Computed values

Crystal & Space group & System & Theory & Metastable charge-state transition level (0/1-) referenced to the VBM [eV] & Metastable charge-state transition level (0/1-) under the CBM [eV] & Metastable charge-state transition level (1-/2-) referenced to the VBM [eV] & Metastable charge-state transition level (1-/2-) under the CBM [eV] \\
\hline
monoclinic hafnium(IV) oxide & P2$_{1}$/c & Sn-on-Hf substitution & DFT-HSE06 & 4.76 & 0.92 & 4.31 & 1.37 \\